## orthorhombic FeGaSn in Pmmm
GGA-PBEsol results
remark: not the ground state; doubtful
density of states N(E) averaged over approximately E$_F$ ± 0.2 eV: 0.784 states/eV per atom
avg. Fermi velocity v$_F$: 3.993 10⁵ m/s

## Ta3CuAu2Zn6 in Cmmm
r2SCAN meta-GGA results
volume per atom: 15.2 Å³ per atom

## ZrSi6C3Ge4 in Imm2
PET-OMAD-S (machine-learned potential) results
volume per atom: 16.4 Å³ per atom

## monoclinic Ir$_2$CoZn in C2/m, magnetic moments in a 120° spiral
BLYP results
net spin moment: 0.00 μ_B/atom

## triclinic ordered Ta$_{1.5}$Nb$_{0.5}$O$_5$ in P1, uniaxially strained by -1.5% along [100]
evGW0@r2SCAN results
calculated bandgap: 4.61 eV

## monoclinic Mg$_4$ZnCdO$_6$ in C2, uniaxially strained by +2% along [010]
r2SCAN meta-GGA results
volume per atom: 10.2 Å³ per atom

## monoclinic ordered Mg$_{0.25}$Zn$_{0.25}$Hg$_{0.5}$Se$_{0.25}$Te$_{0.75}$ in Pm
GGA-PBEsol results
volume per atom: 30.8 Å³ per atom

## cubic Sc$_2$GeSe$_4$ in Fd$\bar{3}$m
mBJ results
calculated direct band gap: 1.104 eV

## tetragonal SbSO in I4/mmm
DFT-LDA results
ΔE$_f$: -1.06 eV atom⁻¹

## cubic K$_2$NaUCl$_6$ in Fm$\bar{3}$m
GGA-PBEsol results
volume per atom: 31.0 Å³ per atom

## tetragonal Ir$_5$Ni$_3$ in I$\bar{4}$m2
GGA-PBEsol results
volume per atom: 12.8 Å³ per atom

## trigonal Ga$_3$AlNAs$_3$ in P3m1
GFN1-xTB (tight binding) results
G$_H$: 27.29 GPa
isotropic Young's modulus in the Voigt–Reuss–Hill (VRH) scheme: 71.97 GPa
elastic constant C$_{11}$: 108.1 GPa
elastic constant C$_{12}$: 52.01 GPa
elastic constant C$_{13}$: 37.75 GPa
elastic constant C$_{33}$: 124.2 GPa

## NbMoIr6 in P-6m2, +1.6% uniaxial strain along [1-100]
r2SCAN meta-GGA results
volume per atom: 14.8 Å³ per atom

## tetragonal LaPdPtGe$_2$ in I$\bar{4}$m2
HSE12 results
volume per atom: 19.3 Å³ per atom

## Sr4Ti3O10 in I4/mmm, at 9 GPa
WC results
calculated direct band gap: 2.186 eV

## Ba2Ag4Sn3P in P-4m2
GAM results
ΔE$_f$: -0.05 eV atom⁻¹

## TiTaV2C4 in C2/m, on the lattice of HfTaV2C4
r2SCAN meta-GGA results
density of states N(E) averaged over approximately E$_F$ ± 0.2 eV: 0.480 states/eV per atom

## Rb3Nb2S11 in C2/c
GGA-PBEsol results
G$_H$: 6.44 GPa
isotropic Young's modulus in the Voigt–Reuss–Hill (VRH) scheme: 16.35 GPa
Voigt-Reuss-Hill Poisson ratio ν$_{VRH}$: 0.271
longitudinal wave speed c$_L$ in a polycrystal: 2.606 km/s
transverse elastic wave velocity in the polycrystal: 1.461 km/s

## hexagonal Ti$_4$NiGaN$_2$ in P$\bar{6}$m2, uniaxially strained by -0.5% along [1$\bar{1}$00]
r2SCAN meta-GGA results
volume per atom: 12.4 Å³ per atom

## tetragonal FePd$_5$ in P4/mmm
SevenNet-l3i5 (machine-learned potential) results
bulk modulus K: 166 GPa

## tetragonal Ag$_5$Au$_2$ in I4/mmm, ε$_{biax}$ = -2% in the (100) plane
r2SCAN meta-GGA results
remark: doubtful: the k-mesh, or the interpolation on it, may be too coarse
density of states N(E) averaged over approximately E$_F$ ± 0.2 eV: 0.243 states/eV per atom

## trigonal ordered SnW$_{0.5}$Mo$_{0.5}$Te$_4$ in P3m1
rev-vdW-DF2 results
R(589 nm): 52.81 %
refractive index n (λ = 589 nm): 4.038
optical extinction coefficient at a wavelength of 589 nm: 2.974
refractive index n (λ = 193 nm): 1.049
optical extinction coefficient at a wavelength of 193 nm: 1.989

## La3Pd2Ge2 in Immm
vdW-DF-cx results
density of states N(E) averaged over approximately E$_F$ ± 0.2 eV: 0.862 states/eV per atom

## A15 V$_3$Pd in Pm$\bar{3}$n
OFR2 results
remark: doubtful
density of states N(E) averaged over approximately E$_F$ ± 0.2 eV: 1.572 states/eV per atom